According to LDA, ordered SnS0.25Se0.5Te0.25 [P4/mmm] has a shear modulus (Hill average) of 31.27 GPa, a Young's modulus (Hill average) of 79.67 GPa, an elastic constant C11 of 97.13 GPa, an elastic constant C12 of 63.72 GPa, an elastic constant C13 of 12.02 GPa and an elastic constant C33 of 158.8 GPa.
At the r²SCAN level, AlBP2 [R3m] shows a shear modulus (Hill average) of 74.68 GPa, a Young's modulus (Hill average) of 183.3 GPa, an elastic constant C11 of 208.4 GPa, an elastic constant C12 of 49.80 GPa and an elastic constant C13 of 52.58 GPa.
According to MACE-MPA-0 (machine-learned potential), SrTlO6I [P312] has a shear modulus (Hill average) of 29.06 GPa, a Young's modulus (Hill average) of 76.40 GPa, an elastic constant C11 of 147.8 GPa, an elastic constant C12 of 88.95 GPa, an elastic constant C13 of 35.23 GPa and an elastic constant C33 of 72.44 GPa.
According to r²SCAN, AuRbCs4O2Se [P4/mmm] has a shear modulus (Hill average) of 8.73 GPa, a Young's modulus (Hill average) of 23.11 GPa, an elastic constant C11 of 38.25 GPa, an elastic constant C12 of 8.77 GPa and an elastic constant C13 of 13.11 GPa.
At the GFN1-xTB (tight binding) level, Al2InP3 [Imm2] shows a shear modulus (Hill average) of 32.07 GPa, a Young's modulus (Hill average) of 83.36 GPa, a Poisson's ratio (Hill average) of 0.300, a Vickers hardness (empirical estimate) of 4.843 GPa, a longitudinal speed of sound in a polycrystal of 5.963 km/s and a transverse speed of sound in a polycrystal of 3.189 km/s.
According to PET-MAD-S 1.6 (machine-learned potential), PtCu3Al3 [R3m] has a shear modulus (Hill average) of 53.39 GPa, a Young's modulus (Hill average) of 139.7 GPa, an elastic constant C11 of 174.8 GPa, an elastic constant C12 of 79.75 GPa, an elastic constant C13 of 91.38 GPa and an elastic constant C33 of 232.7 GPa.
According to SevenNet-l3i5 (machine-learned potential), Hf3Ga2 [P4/mbm] (on the lattice of Hf3Si2) has a shear modulus (Hill average) of 46.05 GPa, a Young's modulus (Hill average) of 126.7 GPa, an elastic constant C11 of 235.5 GPa, an elastic constant C12 of 151.3 GPa, an elastic constant C13 of 150.6 GPa and an elastic constant C33 of 174.3 GPa.
At the PET-MAD-S 1.6 (machine-learned potential) level, V2LaSi2C [P4/mmm] shows a shear modulus (Hill average) of 91.91 GPa, a Young's modulus (Hill average) of 222.8 GPa, an elastic constant C11 of 284.8 GPa, an elastic constant C12 of 79.91 GPa, an elastic constant C13 of 49.46 GPa and an elastic constant C33 of 242.4 GPa.
At the EAM (force field) level, AgTa3 [Pm-3n] shows a shear modulus (Hill average) of 51.94 GPa, a Young's modulus (Hill average) of 141.6 GPa, an elastic constant C11 of 297.2 GPa, an elastic constant C12 of 110.7 GPa, an elastic constant C44 of 34.36 GPa and a Poisson's ratio (Hill average) of 0.363.
According to PET-OMat-S (machine-learned potential), ZrIrCo [Imma] has a shear modulus (Hill average) of 92.32 GPa, a Young's modulus (Hill average) of 240.8 GPa, a Poisson's ratio (Hill average) of 0.304, a longitudinal speed of sound in a polycrystal of 5.159 km/s, a transverse speed of sound in a polycrystal of 2.736 km/s and an elastic Debye temperature of 366.2 K.
At the Stillinger-Weber (force field) level, CdZn3SeTe3 [Amm2] shows a shear modulus (Hill average) of 26.09 GPa, a Young's modulus (Hill average) of 68.85 GPa, a Poisson's ratio (Hill average) of 0.320, a longitudinal speed of sound in a polycrystal of 4.162 km/s, a transverse speed of sound in a polycrystal of 2.143 km/s and an elastic Debye temperature of 234.9 K.
According to MACE-MPA-0 (machine-learned potential), SnPbGa2Rb2 [P4mm] has a shear modulus (Hill average) of 7.94 GPa, a Young's modulus (Hill average) of 19.93 GPa, an elastic constant C11 of 24.75 GPa, an elastic constant C12 of 10.82 GPa, an elastic constant C13 of 8.17 GPa and an elastic constant C33 of 19.82 GPa.
According to PET-OMat-S (machine-learned potential), MnMgSi [P4/nmm] has a shear modulus (Hill average) of 51.15 GPa, a Young's modulus (Hill average) of 129.2 GPa, an elastic constant C11 of 137.6 GPa, an elastic constant C12 of 76.53 GPa, an elastic constant C13 of 56.51 GPa and an elastic constant C33 of 163.1 GPa.
At the MACE-MPA-0 (machine-learned potential) level, Ag2Ni5Zr [I4/mmm] shows a shear modulus (Hill average) of 59.93 GPa, a Young's modulus (Hill average) of 158.5 GPa, an elastic constant C11 of 200.8 GPa, an elastic constant C12 of 128.8 GPa, an elastic constant C13 of 118.9 GPa and an elastic constant C33 of 200.9 GPa.
According to PET-OMAD-S (machine-learned potential), In2Ga5PAs6 [R3m] has a shear modulus (Hill average) of 31.89 GPa, a Young's modulus (Hill average) of 81.44 GPa, an elastic constant C11 of 108.0 GPa, an elastic constant C12 of 38.41 GPa, an elastic constant C13 of 33.09 GPa and an elastic constant C33 of 122.3 GPa.
At the PET-OMat-S (machine-learned potential) level, Co2Pu [Fd-3m] (remark: doubtful: the cell is unstable against strain in DFT) shows a shear modulus (Hill average) of 36.43 GPa, a Young's modulus (Hill average) of 95.43 GPa, an elastic constant C11 of 138.2 GPa, an elastic constant C12 of 56.29 GPa, an elastic constant C44 of 33.69 GPa and a Poisson's ratio (Hill average) of 0.310.